Computed values

tetragonal CoYSb2 (P4/nmm)
functional: DFT (PBEsol)
net spin moment: 0.20 Bohr magnetons per atom

FePd2Au (P4/mmm)
functional: PBEsol+SOC
net spin moment: 0.90 Bohr magnetons per atom

trigonal VInCsCl6 (P312)
functional: HISS
remark: not the ground state
net spin moment: 0.33 Bohr magnetons per atom

cubic CrRb3H6 (Fm-3m), (110) facet, 12.3 Å slab
functional: HSE06 hybrid DFT
net spin moment: 0.30 Bohr magnetons per atom

tetragonal MnPt3La2Si4 (P-4m2)
functional: r2SCAN meta-GGA
net spin moment: 0.36 Bohr magnetons per atom

rhombohedral Ni3Co3Fe (R3m), (11-20) facet, 3.7 Å slab
functional: DFT (PBEsol)
net spin moment: 1.49 Bohr magnetons per atom

K2UBr6 (Fm-3m)
functional: HSE06 hybrid DFT
net spin moment: 0.22 Bohr magnetons per atom

MnNiCu2 (I4/mmm)
functional: DFT-LDA
net spin moment: 0.99 Bohr magnetons per atom

monoclinic Fe4VTi3Ta4 (P2/m)
functional: PBEsol+SOC
net spin moment: 0.27 Bohr magnetons per atom

tetragonal Cu8Fe (I4/mmm), (001) facet, 5.3 Å slab
functional: r2SCAN meta-GGA
remark: not the ground state
net spin moment: 0.35 Bohr magnetons per atom

orthorhombic Ti2NiO5 (Cmcm), (001) facet, 9.8 Å slab
functional: EV93
net spin moment: 0.25 Bohr magnetons per atom

CuSnO3 (R-3)
functional: DFT (PBEsol)
net spin moment: 0.20 Bohr magnetons per atom

Fe5Rh, (100) film, about 13 Å thick, with Cu for the outermost Fe
functional: r2SCAN meta-GGA
net spin moment: 1.84 Bohr magnetons per atom

HfMoSn2Se8 (C2/m), sheet, 2 layers
functional: DFT-LDA
remark: not the ground state
net spin moment: 0.00 Bohr magnetons per atom

cubic RhMnSb (F-43m), (110) facet, 8.5 Å slab
functional: WC
net spin moment: 1.30 Bohr magnetons per atom

monoclinic GaCo2Y2 (C2/c)
functional: DFT (PBEsol)
net spin moment: 0.07 Bohr magnetons per atom